Compound & Symmetry & Theory & net magnetic moment μ [μB per atom] \\
\hline
Zr2Be2In & P-3m1 & r²SCAN & 0.0 \\